Crystal  Space group  Case  Method  Net spin moment of the cell [μB]  Largest spin moment on one atom [μB]
cubic zinc orthotitanate  Fd3̄m, #227  neutral Ti antisite on the Zn site, supercell of 28 atoms  PBEsol  2  0.859
monoclinic thallium molybdate  C2, #5  Pb substituting for Tl (6-fold site), on 1 of 8 sublattice sites  rev-vdW-DF2  0.998  0.171